Simulation summary

According to DFT-PBEsol, FeBiI (Pmn21) has a degree of spin polarisation around E_F of -48.82 % and a largest on-site spin moment of 1.849 μB.
According to DFT (LDA), a sheet of CdMnCl4 (C2/m) (1 layer) has a cleaving energy of 0.1 J/m^2.
At the MACE-MPA-0 (machine-learned potential) level, the neutral point defect Sn_i in ordered Si0.5Ge0.25Sn0.25 (#160) (52-atom supercell, referenced to the pure elements) shows a defect formation energy of 2.8 eV.
At the DFT-PBEsol level, a slab model of the (001) surface of PdSr2O3 (thickness t ≈ 13 Å) shows an E_vac − E_VBM of 2.9 eV.